[SevenNet-l3i5 (machine-learned potential)] Nb₅V₂ (space group I4/mmm), (001)-plane biaxial strain: -3.6%: strain energy = 18.56 meV atom⁻¹, average in-plane stress (tensile positive) = -4.261 GPa
[MACE-MPA-0+D3(BJ) (machine-learned potential)] NOCl (space group Pnma), at 1 GPa: mean atomic volume = 18.6 Å3/atom
[AM05] RuPtCuAl (space group F4̄3m) (remark: doubtful: the average over energy may be far from the value at the Fermi level itself, and can even change the other way): D(E) averaged from about 0.2 eV below to about 0.2 eV above EF = 1.299 states/eV per atom
[PBEsol] RbRhS₂ (space group R3̄m): mean atomic volume = 20.4 Å3/atom